DFT results

an unsupported 6-cation-layer ZrO₂ (101) slab cleaved from the tetragonal P42/nmc phase (indexed on a 3.6 × 3.6 × 5.2 Å cell, bare, doped with 1 N for O and 1 F for O per 45 Å² cell, dopants in the middle layers) was studied in r²SCAN+rVV10 (remark: not checked against measurements), where its minimum N–F distance equals 4.32 Å and its average change in the vectors between bonded atoms far from any dopant equals 0.07 Å.